{"formula": "interstitial F at the (011) twin boundary in C54 TiSi2", "case": "0.88 solute atoms per nm², with a the shortest axis and c the longest", "xc": "r²SCAN", "remark": "not checked against measurements", "segregation energy at the most favorable site relative to the corresponding bulk TiSi2 site, negative if segregating [eV]": -1.11}
{"formula": "Ge", "sg": "Fd-3m", "case": "Cu on Ge's site at the 90° Shockley partial, Burgers vector 1/6⟨112⟩, line along ⟨110⟩, glide plane (111), core structure: glide set, with the double-period reconstruction, one defect per 16.1 Å of line", "xc": "dielectric-dependent r2SCAN hybrid on r2SCAN geometries", "remark": "the same calculation in r2SCAN missed its lab check in Si; an electronic state is unsure", "segregation energy from the bulk (charge state -2) to the dislocation core (charge state -1), Fermi level at mid-gap, sign chosen so that positive means attraction [eV]": 1.16}
{"formula": "CoSi2", "sg": "Fm-3m", "case": "interstitial Rh", "xc": "LAK + defect scattering theory", "remark": "not checked against measurements", "dilute-limit defect resistivity per at.% [μΩ cm per at.%]": 5.83}
{"formula": "an extra Na atom in borosilicate glass with four B to 15 Si", "case": "Fermi level at mid-gap", "xc": "r2SCAN+rVV10 on r2SCAN geometries", "remark": "not checked against measurements; the glass is a bond-switching model", "minimum-energy charge state q [e]": 1}
{"formula": "amorphous Si3N4 with 4.3×10¹⁴ cm⁻² NH2 and 4.3×10¹⁴ cm⁻² NH", "case": "(cyclopentadienyl)tris(dimethylamido)hafnium adsorbed on a full inhibitor layer of butanoic acid (bound by nPrCOOH + NH2* → C4H7O2* + NH3; 4.3 per nm²), A = 1.16 nm² per cell", "xc": "rev-vdW-DF2//r2SCAN+rVV10", "remark": "not checked against measurements; one patch of a glass that a learned potential made; the slab has a lower form", "energy of molecular adsorption, with negative values meaning bound [eV]": -0.78}
{"formula": "CH2CHCH adsorbed on Ru(0001)", "xc": "RPBE//rev-vdW-DF2", "remark": "the same calculation in rev-vdW-DF2 missed its lab check", "formation energy relative to CH4(g) and H2(g) [eV]": 3.26}
{"formula": "a-SiO2 slab with 4.1 surface OH per nm²", "case": "reaction O-H* + AlMe3 → O-AlMe2* + CH4 (AlMe3 = trimethylaluminium), 1.45 nm² periodic slab, gas held at 10 Pa", "xc": "transition-state theory on r2SCAN+rVV10", "remark": "not checked against measurements; one patch of a glass that a learned potential made; the slab has a lower form", "−kB d ln k_des/d(1/T) of the gaseous product at 250 °C [eV]": 0.10, "log10 of the pre-exponential factor for product desorption in s⁻¹ at 250 °C": 12.9, "lg(k_des/s⁻¹) for gaseous product desorption, T = 250 °C": 12.0}
{"formula": "tetragonal intermetallic Al3Ti", "sg": "I4/mmm, tetragonal", "case": "tungsten substitutional on aluminum (WAl), Wyckoff position 2b (Al), D0_22 phase", "xc": "r²SCAN", "remark": "not checked against measurements", "relative formation energy of W (most stable site = 0) under extreme Al-rich conditions, at which a native defect forms at no energy cost [eV]": 2.89, "relative formation energy of W (most stable site = 0) under extreme Ti-rich conditions, at which a native defect forms at no energy cost [eV]": 0.24, "formation energy above that of the most favorable W site, for chemical potentials at the middle of their allowed range [eV]": 1.56}
{"formula": "cubic cobalt silicide CoSi", "sg": "P213, cubic", "case": "one C atom captured by the Si monovacancy, C adjacent to 7 Co", "xc": "RPBE on rescaled r2SCAN geometries", "remark": "not checked against measurements", "ZPE-uncorrected E_bind(C_i–vacancy) with attraction taken as positive [eV]": 2.72, "C–vacancy binding energy (relative to interstitial C, positive for attraction, with r2SCAN ZPE correction) [eV]": 2.79}
{"formula": "bare (110) face of tungsten", "case": "reaction aniline → NHPh* + H* (by N-H scission), 1.13 nm² periodic slab, gas held at 10 Pa", "xc": "transition-state theory on optB88-vdW//r2SCAN+rVV10", "remark": "r2SCAN+rVV10 missed its lab check on sticking probabilities; assumes that the H is carried off", "common logarithm of the net per-site reaction rate in s⁻¹ at 150 °C, competition from other reactions ignored": 4.2, "common logarithm of the net per-site reaction rate in s⁻¹ at 250 °C, competition from other reactions ignored": 4.4, "common logarithm of the net per-site reaction rate in s⁻¹ at 350 °C, competition from other reactions ignored": 4.3, "common logarithm of the net per-site reaction rate in s⁻¹ at 450 °C, competition from other reactions ignored": 4.3}
{"formula": "isolated TiO2(112) slab of 6 cation layers cleaved from bulk anatase (I41/amd)", "case": "surface loading of 2 H2O for every 29 Å² of each face", "xc": "r2SCAN on r2SCAN+rVV10 geometries", "remark": "the same calculation in r2SCAN+rVV10 missed its lab check", "γ_surf (mean of both faces, relative to the crystal and free H2O at 0 K) [J/m2]": -0.32, "E_ads per H2O on the clean slab (negative if exothermic) [eV]": -1.187}
{"formula": "Co + Xe system (two neutral atoms in free space)", "case": "lowest-energy state found, with respect to the isolated atoms", "xc": "scalar-relativistic Hartree-Fock", "remark": "not checked against measurements", "interaction energy at a separation of 0.7 Å [eV]": 690.9, "interaction energy at a separation of 0.8 Å [eV]": 429.7, "interaction energy at a separation of 0.9 Å [eV]": 268.0, "interaction energy at a separation of 1 Å [eV]": 167.7, "interaction energy at a separation of 1.1 Å [eV]": 108.5, "interaction energy at a separation of 1.2 Å [eV]": 72.98}